DFT results

* Ta3AgAu (space group Fmm2), I4mm order: TM density of states N(E) averaged over approximately EF ± 0.4 eV 0.591 states/eV per atom
* monoclinic Bi2Si2O7 (space group C2/m), +1% biaxial strain in the (001) plane: MACE-MPA-0 (machine-learned potential) volume 14.4 A^3/atom